We ran transition-state theory on HSE06-D3(BJ)//r²SCAN+rVV10 on HfCl4 adsorbed on a full inhibitor layer of 2,2,6,6-tetramethyl-3,5-heptanedione (enol) (bound by Hthd + OH* → C11H19O2* + H2O; 1.4 per nm²), less one molecule per cell, on amorphous SiO2 surface bearing 4.1 OH groups per nm² (slab cell with a surface area of 1.45 nm²) (remark: not checked against measurements; one patch of a glass that a learned potential made; the slab has a lower form; with estimated vibrations) and found that its Arrhenius activation energy Ea,des for desorption of the intact molecule, T = 250 °C is 1.56 eV, its log10 of the molecular desorption rate constant in s⁻¹ at 150 °C is -0.9, its log10 of the molecular desorption rate constant in s⁻¹ at 250 °C is 2.7 and its log10 of the molecular desorption rate constant in s⁻¹ at 350 °C is 5.1.